First-principles data

| compound | symmetry | system | functional | work function [eV] |
|---|---|---|---|---|
| HfNiSi₂ | Pmn2₁ | (100) surface plane, film 7.7 angstroms in thickness | DFT (PBE) | 4.14 |
| PdGe | - | (001) film, about 10 Å thick, with Al for the outermost Ge | DFT (PBE) | 4.06 |
| RuNiSi₄ | P4/mmm | (101) surface plane, film 9.5 angstroms in thickness | DFT (PBE) | 5.03 |
| Ta₂NbSi₆ | C222 | (001) surface plane, film 6.6 angstroms in thickness | DFT (r2SCAN) | 4.23 |
| Ni₂TlS₂ | - | (101) film, approx. thickness 7 Å, Te instead of the outermost S | DFT (r2SCAN) | 4.41 |
| Co | - | (001) film, about 10 Å thick, with Ir for the outermost Co | DFT (PBEsol) | 5.53 |
| TiSi | Cmmm | (100) surface plane, film 5.4 angstroms in thickness | DFT (PBE) | 3.88 |
| PbSi₉ | R3m | (11-20) surface plane, film 7.9 angstroms in thickness | DFT (PBE) | 4.56 |